{"formula": "Ba2Rh2Al", "sg": "Immm", "xc": "r2SCAN", "net magnetization [μB per atom]": 0.0}
{"formula": "CsSmP2S6", "sg": "P21", "xc": "r2SCAN", "mean atomic volume [Å³/atom]": 27}
{"formula": "MgNi7Si4O16", "sg": "R-3m", "case": "(11-20) face", "xc": "r²SCAN+U", "surface energy γ [J m-2]": 2.0}
{"formula": "CrB-type zirconium cobalt", "xc": "r2SCAN", "largest site-resolved magnetic moment [μ_B]": 0.98, "saturation magnetisation μ_0M_s [T]": 0.00, "unsigned degree of spin polarisation at E_F [%]": 0.00, "E(lowest non-FM order) − E(FM) [meV per magnetic atom]": -48}